Simulation summary

We ran r2SCAN+rVV10 on a free-standing (112) film of 6 cation layers cut from anatase (I41/amd) TiO2 (with 1 H2O taken up on each face per 29 Å² cell) (remark: the same calculation in HSE06 missed its lab check; sensitive to the arrangement of H; the k-mesh can miss a band edge) and found that its ionisation energy (from the bulk band edge, mean of both faces) is 7.34 eV.

When RuCl₃ on Ru(0001) is calculated with optB88-vdW//rev-vdW-DF2 (remark: the same calculation in rev-vdW-DF2 missed its lab check; some starts fell apart, so it may be short-lived), the adsorption energy (negative if bound) is -5.16 eV and the formation energy (against Ru(s), HCl(g) and H2(g)) is -2.72 eV.

When Pt on a lattice site in Si (charge +1, 1 unpaired electron, no free-carrier scattering, 1e20 defects/cm³) is calculated with HSE06 (partly with r2SCAN force constants) + T-matrix and Boltzmann transport (remark: the same calculation in r2SCAN missed its lab check on dopants that give free carriers; leaves out scattering by the defect's spin or reorientation; rough, as its electronic state depends on the k-points), the lattice thermal conductivity at 300 K (with only the defect's mass change) is 61.5 W/(m K) and the lattice thermal conductivity at 300 K (with only the defect's force-constant change) is 56.5 W/(m K).

We ran PBEsol on randomly distributed C interstitials in cubic Al1 Ni1 in No. 221 (2.8 per 100 lattice sites, begun on the site that a DFT search chose) (remark: the interstitials may not be on their most stable site; many interstitials left their starting site) and found that its density of states at the Fermi level is 0.36 states/(eV atom).

We ran HSE06 on r2SCAN geometries on an In atom (neighbours O at 2.07, 2.11, 2.12, 2.18 and 2.19 Å; nearest metal In at 3.08 Å; 4.95 Å from the defect) at an O vacancy (charge +1; the missing O was bonded to 2 In and 2 Zn; nearest metals Zn at 2.2 Å, In at 2.2 Å, In at 2.3 Å, Zn at 2.5 Å and Zn at 3.5 Å) in amorphous indium gallium zinc oxide with an atomic ratio of In:Ga:Zn = 2:1:1 (remark: a learned potential made the glass; it may ionize in a larger cell; this form is never the stable one in HSE06) and found that its net s spin on the atom (in its PAW sphere) is 0.003 electrons, its net p spin on the atom (in its PAW sphere) is 0.001 electrons and its net d spin on the atom (in its PAW sphere) is 0.000 electrons.

When In-site Al with added H close to the a-HfO₂/a-In₃GaZn₂O₈ interface (6.9 Å into the amorphous In3GaZn2O8 from interface 1) is calculated with HISS (remark: one site in one model; includes a wider rearrangement of the stack; not checked against measurements), the passivation reaction energy (negative if exothermic) exchanging atoms with H2 molecules (Fermi level at mid-gap of amorphous In3GaZn2O8) is -2.32 eV.

When an O atom (bonded to 1 In, 1 Ga and 1 Zn; 2.86 Å from the defect) at an O vacancy holding one H (charge +1; as H on metal; the missing O was bonded to 2 Ga and 1 Zn; nearest metals Ga at 1.7 Å, Zn at 1.8 Å, Ga at 2.1 Å, Zn at 3.6 Å and In at 3.6 Å) in a-InGaZnO₄ (cooling rate 3 K/ps) is calculated with r2SCAN (remark: not checked against measurements; a learned potential made the glass; includes a lasting rearrangement of the glass; without the cell's charged background, about 0.2 eV higher per unit of positive charge; with the core hole its sign may differ), the initial-state O 1s binding-energy shift (relative to its element's mean in the defect-free film) is -0.02 eV and the initial-state O 1s binding-energy shift (relative to the same atom without the defect) is 0.04 eV.

We ran r2SCAN-D4//ωB97X-D3(BJ) on the gas-phase dissociative ionization e⁻ + SeI4 → SeI3 + I⁺ + 2 e⁻ (remark: not checked against measurements) and found that its thermochemical threshold energy at 0 K is 10.96 eV.

When an extra Y atom in hydrogenated amorphous silicon nitride (SiN:H) with 20% H (charge 0, mean over cells' lowest sites) is calculated with HSE06 on r2SCAN geometries (remark: not checked against measurements; the glass is a bond-switching model; the guest binds to a flaw of the glass in some cells), the solution energy (against a free Y atom) is -4.68 eV.

When the gas-phase dissociative ionization e⁻ + AlCpH → AlCp + H⁺ + 2 e⁻ is calculated with r2SCAN-D4//ωB97X-D3(BJ) (remark: not checked against measurements), the thermochemical threshold energy at 0 K is 15.00 eV.

When a Cr-for-Te substitution in alpha-TeO₂ is calculated with DD-RSH-CAM (remark: this method missed its lab check on levels), the emission width at 300 K (hole capture at charge -2) is 0.80 eV.

We ran r2SCAN-D4//ωB97X-D3(BJ) on the gas-phase DEA channel Ni(PF₃)₃ + e⁻ → Ni(PF₃)₂⁻ + PF₃ (remark: not checked against measurements; the double hybrid and the other functionals disagree) and found that its thermochemical threshold energy at 0 K is 0.58 eV.